Computed values

BiSn₃Rh₄Sr₂ [P-4m2] by LDA -> N(E) within ~0.4 eV of E_F 0.616 states/eV per atom
Ni₉Ge₂As [P4/mmm], In_Ge defect, 1/8 substitution by r2SCAN+SOC (remark: doubtful: the average over energy may be far from the value at the Fermi level itself, and can even change the other way) -> N(E) within ~0.4 eV of E_F 0.651 states/eV per atom
V₃TiC₂Ge₂ [P3m1], Al_Ge defect (6-fold site), 1/8 substitution by HISS -> N(E) within ~0.4 eV of E_F 0.360 states/eV per atom
WNbSe₃Te [P3m1], Sb_Te defect (site 2 of 2), 1/6 substitution by rVV10 -> N(E) within ~0.4 eV of E_F 0.571 states/eV per atom
SnCu₃ [P6₃/mmc] by r2SCAN+SOC -> N(E) within ~0.4 eV of E_F 0.254 states/eV per atom
Ir₃Ca₂Si [R-3m], V_Ir⁰ defect, calculated in a cell of 24 atoms by PBEsol -> N(E) within ~0.4 eV of E_F 0.580 states/eV per atom
AgPd₆Hf [P4/mmm], Au_Ag defect, 1/4 substitution by HSE06 -> N(E) within ~0.4 eV of E_F 0.510 states/eV per atom
NiLaSb [P6₃/mmc], Si_Sb defect, 1/8 substitution by LDA -> N(E) within ~0.4 eV of E_F 0.646 states/eV per atom
Sc2TiGa9 [P4/mmm] by HSE06 -> N(E) within ~0.4 eV of E_F 0.328 states/eV per atom
ZrW2Te6 [P-31m] by r2SCAN+rVV10 -> N(E) within ~0.4 eV of E_F 0.486 states/eV per atom
Zn₄YMg [P6/mmm], Mgᵢ⁰ defect, calculated in a cell of 36 atoms by PBEsol -> N(E) within ~0.4 eV of E_F 0.457 states/eV per atom
Mo5Ru8Co [Cm], Ti substituting for Mo (next to 8 Mo and 4 Ru), 1 in 15 by GAM -> N(E) within ~0.4 eV of E_F 1.074 states/eV per atom
Mg₃Ca₄ [R-3], V_Ca⁰ defect (next to 2 Ca and 6 Mg), calculated in a cell of 28 atoms by SCAN+rVV10 -> N(E) within ~0.4 eV of E_F 0.865 states/eV per atom
B2 RuSi by HISS -> N(E) within ~0.4 eV of E_F 0.101 states/eV per atom
Co₅Nb [F-43m], Zr_Nb defect, 1/4 substitution by PBEsol -> N(E) within ~0.4 eV of E_F 1.389 states/eV per atom, spin polarization ratio near the Fermi energy -60.75 %, net μ_spin per cell 22.82 Bohr magnetons, largest local magnetic moment (spin contribution) 1.600 Bohr magnetons
Pb₂RuKO₆ [P2₁/c] by r²SCAN (remark: doubtful) -> N(E) within ~0.4 eV of E_F 0.240 states/eV per atom, spin polarization ratio near the Fermi energy 6.51 %, largest local magnetic moment (spin contribution) 1.280 Bohr magnetons
NbWMoCo5 [Amm2], neutral W vacancy, 32-atom cell by HSE06 -> N(E) within ~0.4 eV of E_F 0.440 states/eV per atom, spin polarization ratio near the Fermi energy 8.72 %, net μ_spin per cell 35.75 Bohr magnetons, largest local magnetic moment (spin contribution) 2.088 Bohr magnetons
Sn₄Ge₁₁Si [P3m1], V_Sn⁰ defect (site 2 of 4), calculated in a cell of 48 atoms by rSCAN -> N(E) within ~0.4 eV of E_F 0.142 states/eV per atom
Ti5GaSi2 [I4/mcm] by LDA -> N(E) within ~0.4 eV of E_F 1.127 states/eV per atom
AuNi₃La₂As₄ [P-4m2], Ni_Au⁰ defect, calculated in a cell of 40 atoms by rSCAN -> N(E) within ~0.4 eV of E_F 0.449 states/eV per atom
Sn₁₂ScLa₃ [P4/mmm], Nᵢ⁰ defect, calculated in a cell of 32 atoms by BEEF-vdW (remark: doubtful) -> N(E) within ~0.4 eV of E_F 0.560 states/eV per atom
Pd₅ScSi [P4/mmm], V_Pd⁰ defect (12-fold site), calculated in a cell of 28 atoms by PBEsol -> N(E) within ~0.4 eV of E_F 0.223 states/eV per atom
InSb-IV [Cmcm] by MS-PBEl -> N(E) within ~0.4 eV of E_F 0.357 states/eV per atom
Pd₉Zr₂Ge [P4/mmm], Zr_Pd⁰ defect (site 4 of 4), calculated in a cell of 24 atoms by optPBE-vdW -> N(E) within ~0.4 eV of E_F 0.372 states/eV per atom
Mg3Y [Pm-3m], neutral Mg vacancy, 32-atom cell by HSE06 -> N(E) within ~0.4 eV of E_F 0.625 states/eV per atom
Sn₂Ir [Fm-3m] by AM05 -> N(E) within ~0.4 eV of E_F 0.451 states/eV per atom
HgIn₄Te₃ [P2/c], As_Te defect (site 2 of 3), 1/12 substitution by r²SCAN -> N(E) within ~0.4 eV of E_F 0.348 states/eV per atom
Sc4ZrAg3 [P4/mmm], neutral Ag vacancy (14-fold site), 32-atom cell by HSEsol -> N(E) within ~0.4 eV of E_F 0.782 states/eV per atom
AuV [P4/nmm], Au_V⁰ defect, calculated in a cell of 32 atoms by r²SCAN -> N(E) within ~0.4 eV of E_F 0.953 states/eV per atom
CuNi₆Ir [P4/mmm], Co_Ir defect, 1/4 substitution by r2SCAN+rVV10 -> N(E) within ~0.4 eV of E_F 0.997 states/eV per atom, spin polarization ratio near the Fermi energy -54.89 %, net μ_spin per cell 21.22 Bohr magnetons, largest local magnetic moment (spin contribution) 2.090 Bohr magnetons
Pd₄YP₂ [P4₂/mnm], Pd_P⁰ defect, calculated in a cell of 28 atoms by r²SCAN -> N(E) within ~0.4 eV of E_F 0.546 states/eV per atom
Al₆CrHf [P4/mmm] by r2SCAN+SOC -> N(E) within ~0.4 eV of E_F 0.316 states/eV per atom, largest local magnetic moment (spin contribution) 2.922 Bohr magnetons, largest orbital moment magnitude on any atom 0.004 Bohr magnetons